{"formula": "Ba1 Cd1 Sr2", "sg": "I4/mmm", "case": "on the lattice of BaSr2Zn", "xc": "HSE", "softest optical mode frequency at q = 0 (negative if unstable) [cm-1]": 42.57}
{"formula": "Li1 N1 O1 Zr1", "sg": "P-6m2", "xc": "MACE-MPA-0 (machine-learned potential)", "softest optical mode frequency at q = 0 (negative if unstable) [cm-1]": 206.5}
{"formula": "ilmenite-type ZnTiO3", "case": "-1.2% biaxial strain in the (0001) plane", "xc": "r²SCAN", "softest optical mode frequency at q = 0 (negative if unstable) [cm-1]": 142.4, "ε∞ (isotropic average)": 5.297, "mean long-wavelength refractive index": 2.302, "signed birefringence (nε − nω)": -0.203}
{"formula": "Sn2Ge2SSe3", "sg": "R3m", "case": "+1.5% uniaxial strain along [11-20], other dimensions held", "xc": "r²SCAN", "softest optical mode frequency at q = 0 (negative if unstable) [cm-1]": 35.79}
{"formula": "Au1 Fe4 Zr1", "sg": "F-43m", "case": "-1% biaxial strain in the (001) plane", "xc": "MACE-MPA-0 (machine-learned potential)", "softest optical mode frequency at q = 0 (negative if unstable) [cm-1]": 97.27}
{"formula": "F", "sg": "R-3m", "case": "at 6 GPa", "xc": "BLYP+D3", "remark": "doubtful: the pseudopotential, basis or grid may have caused an error", "softest optical mode frequency at q = 0 (negative if unstable) [cm-1]": -58.33}
{"formula": "Ca2MgCo2", "sg": "Immm", "case": "on the lattice of Ca2MgRh2", "xc": "SevenNet-0 (machine-learned potential)", "remark": "doubtful: it relaxed to a cell whose proportions differ from the given one's by over 8%", "softest optical mode frequency at q = 0 (negative if unstable) [cm-1]": 108.6}
{"formula": "C3 Hf2 Nb1", "sg": "P-3m1", "case": "+1.6% uniaxial strain along [0001], other dimensions held", "xc": "HSE", "softest optical mode frequency at q = 0 (negative if unstable) [cm-1]": 114.6}
{"formula": "Ga2 Pd1", "sg": "I4/mcm", "xc": "HSE12s", "softest optical mode frequency at q = 0 (negative if unstable) [cm-1]": 69.80}
{"formula": "In1 Lu2 S1", "sg": "R-3m", "xc": "HSE", "softest optical mode frequency at q = 0 (negative if unstable) [cm-1]": 88.32}
{"formula": "Hg4 S3 Se3 Zn2", "sg": "P3m1", "case": "-2.25% biaxial strain in the (0001) plane", "xc": "BEEF-vdW", "softest optical mode frequency at q = 0 (negative if unstable) [cm-1]": 14.06}
{"formula": "PdNiCu4", "sg": "P4/mmm", "xc": "SevenNet-l3i5 (machine-learned potential)", "softest optical mode frequency at q = 0 (negative if unstable) [cm-1]": 90.62}
{"formula": "CuAlS2", "sg": "P3m1", "xc": "GGA-PBEsol", "softest optical mode frequency at q = 0 (negative if unstable) [cm-1]": 103.7}
{"formula": "alpha-Sn", "sg": "Fd-3m", "case": "+1% biaxial strain in the (110) plane, other dimensions held", "xc": "GFN1-xTB (tight binding)", "softest optical mode frequency at q = 0 (negative if unstable) [cm-1]": 208.3}
{"formula": "Ge7 Pb1", "sg": "P-4m2", "xc": "GFN1-xTB (tight binding)", "softest optical mode frequency at q = 0 (negative if unstable) [cm-1]": 28.93}
{"formula": "TaB", "sg": "Cmcm", "case": "+1.5% shear strain between [100] and [010]", "xc": "HSE03", "softest optical mode frequency at q = 0 (negative if unstable) [cm-1]": 166.2}
{"formula": "CaTiPt2Ge", "sg": "I-4m2", "xc": "HSE", "softest optical mode frequency at q = 0 (negative if unstable) [cm-1]": 89.49}
{"formula": "F2 Te1 Th1", "sg": "Pmmn", "xc": "r²SCAN", "softest optical mode frequency at q = 0 (negative if unstable) [cm-1]": 65.52}
{"formula": "K2SrSnTe4", "sg": "I-42m", "case": "+1.5% uniaxial strain along [100], other dimensions held", "xc": "GGA-PBEsol", "softest optical mode frequency at q = 0 (negative if unstable) [cm-1]": 46.77}
{"formula": "Ga1 Ni1 Ru1 Sc1", "sg": "F-43m", "case": "on the lattice of ScRuNiAl", "xc": "GAM", "softest optical mode frequency at q = 0 (negative if unstable) [cm-1]": 200.6}
{"formula": "Mo1 N2 Zn1", "sg": "P63mc", "case": "+1% biaxial strain in the (10-10) plane", "xc": "r²SCAN", "softest optical mode frequency at q = 0 (negative if unstable) [cm-1]": 61.07}
{"formula": "Al3 Ga1 N4", "sg": "P-4m2", "case": "-1% biaxial strain in the (100) plane", "xc": "GGA-PBEsol", "softest optical mode frequency at q = 0 (negative if unstable) [cm-1]": 182.5, "mean κ_lat (T = 300 K) [W/(m·K)]": 122.1, "lattice thermal conductivity perpendicular to the c axis at 300 K [W/(m·K)]": 146.6, "lattice thermal conductivity κL along c at 300 K [W/(m·K)]": 73.05, "mean phonon thermal conductivity κph at 300 K, excluding phonon-isotope scattering [W/(m·K)]": 126.7}
{"formula": "Ag1 Ca10 Cu1", "sg": "I4/mmm", "xc": "PET-OMat-S (machine-learned potential)", "softest optical mode frequency at q = 0 (negative if unstable) [cm-1]": 48.94}
{"formula": "CdO", "sg": "I4/m", "xc": "r²SCAN", "softest optical mode frequency at q = 0 (negative if unstable) [cm-1]": 34.16}